Calculations on an O atom (bonded to 3 Ga; 3.04 Å from the defect) at interstitial H (charge -1; as a hydroxyl; nearest metals Ga at 2.2 Å, In at 2.6 Å, Ga at 2.8 Å, Ga at 2.8 Å and Ga at 3.1 Å) in amorphous InGaO_x (In/Ga = 1/5) with r2SCAN (remark: not checked against measurements; a learned potential made the glass; metals trap two of the electrons, and in HSE06 such forms are almost never as stable as charge +1; includes a lasting rearrangement of the glass; without the cell's charged background, about 0.2 eV higher per unit of positive charge; with the core hole its sign may differ) yield an initial-state ΔBE(O 1s) vs. the O mean in the defect-free film of -0.59 eV and an initial-state O 1s core-level binding energy shift relative to the same atom in the defect-free structure of -0.48 eV.

With r2SCAN, we obtain for an O atom (bonded to 1 In, 2 Ga and 1 Zn; 2.98 Å from the defect) at interstitial H (charge -1; as H on metal; nearest metals Ga at 1.6 Å, In at 2.0 Å, Zn at 3.0 Å, Ga at 3.1 Å and In at 3.5 Å) in amorphous In-Ga-Zn oxide (In:Ga:Zn = 2:3:1) (remark: not checked against measurements; a learned potential made the glass; usually not the lowest form at this charge; includes a lasting rearrangement of the glass; without the cell's charged background, about 0.2 eV higher per unit of positive charge; with the core hole its sign may differ) an initial-state ΔBE(O 1s) vs. the O mean in the defect-free film of -0.57 eV and an initial-state O 1s core-level binding energy shift relative to the same atom in the defect-free structure of 0.06 eV.

Calculations on an O atom (bonded to 3 Ga; 3.81 Å from the defect) at an O vacancy (charge +2; the missing O was bonded to 2 Ga and 1 Zn; nearest metals Zn at 2.2 Å, Ga at 2.9 Å, Ga at 3.4 Å, Ga at 3.4 Å and Zn at 3.4 Å) in amorphous GaZnO_x (Ga/Zn = 2/1) with r2SCAN (remark: not checked against measurements; a learned potential made the glass; includes a lasting rearrangement of the glass; without the cell's charged background, about 0.2 eV higher per unit of positive charge; with the core hole its sign may differ) yield an initial-state ΔBE(O 1s) vs. the O mean in the defect-free film of -0.28 eV and an initial-state O 1s core-level binding energy shift relative to the same atom in the defect-free structure of 0.13 eV.

With r2SCAN, we obtain for an O atom (bonded to 2 In and 1 Ga; 3.58 Å from the defect) at an O vacancy (charge +2; the missing O was bonded to 2 In and 1 Ga; nearest metals In at 2.0 Å, Ga at 2.1 Å, Ga at 2.5 Å, In at 2.7 Å and Ga at 3.3 Å) in amorphous InGaZnO4 (cooled at 3 K/ps) (remark: not checked against measurements; a learned potential made the glass; without the cell's charged background, about 0.2 eV higher per unit of positive charge; with the core hole its sign may differ) an initial-state ΔBE(O 1s) vs. the O mean in the defect-free film of -0.34 eV and an initial-state O 1s core-level binding energy shift relative to the same atom in the defect-free structure of -0.41 eV.

Calculations on an O atom (bonded to 2 In and 1 Ga; 3.43 Å from the defect) at an O vacancy holding one H (charge -1; as H on metal; the missing O was bonded to 2 In and 2 Ga; nearest metals In at 1.8 Å, Ga at 2.0 Å, In at 2.1 Å, Ga at 2.5 Å and Ga at 3.7 Å) in amorphous InGaO_x (In/Ga = 1/2) with r2SCAN (remark: not checked against measurements; a learned potential made the glass; metals trap two of the electrons, and in HSE06 such forms are almost never as stable as charge +1; without the cell's charged background, about 0.2 eV higher per unit of positive charge; with the core hole its sign may differ) yield an initial-state ΔBE(O 1s) vs. the O mean in the defect-free film of 0.24 eV and an initial-state O 1s core-level binding energy shift relative to the same atom in the defect-free structure of -0.04 eV.

With r2SCAN, we obtain for an O atom (bonded to 1 Ga and 2 Zn; 2.75 Å from the defect) at an O vacancy with one H 3.1 Å away (charge -1; as H on metal; the missing O was bonded to 3 Ga; the metals nearest to the vacant site are Ga at 1.6 Å, Ga at 2.3 Å, Ga at 2.6 Å, Ga at 3.0 Å and Zn at 3.2 Å) in amorphous mixed oxide of indium, gallium and zinc in the atomic proportions 1:4:1 (remark: not checked against measurements; a learned potential made the glass; it may ionize in a larger cell; metals trap two of the electrons, and in HSE06 such forms are almost never as stable as charge +1; includes a lasting rearrangement of the glass; without the cell's charged background, about 0.2 eV higher per unit of positive charge; with the core hole its sign may differ) an initial-state ΔBE(O 1s) vs. the O mean in the defect-free film of -0.52 eV and an initial-state O 1s core-level binding energy shift relative to the same atom in the defect-free structure of -0.13 eV.